SevenNet-l3i5 (machine-learned potential) predicts that NiAuCu2Sn4 intermetallic (space group P3m1) has a lowest zone-center optical phonon frequency (negative if imaginary) of 44.01 cm-1.
MACE-MPA-0 (machine-learned potential) gives ZrNbO4 (zirconium niobium oxide) (space group P-4m2) a lowest zone-center optical phonon frequency (negative if imaginary) of 39.38 cm-1.
r2SCAN predicts that CsNaSe (cesium sodium selenide) (space group F-43m) (remark: doubtful) has a lowest zone-center optical phonon frequency (negative if imaginary) of 89.74 cm-1.
PET-OMAD-S (machine-learned potential) predicts that wurtzite AlP (space group P63mc) (-1% axial strain in the [1-100] direction) has a lowest zone-center optical phonon frequency (negative if imaginary) of 95.18 cm-1.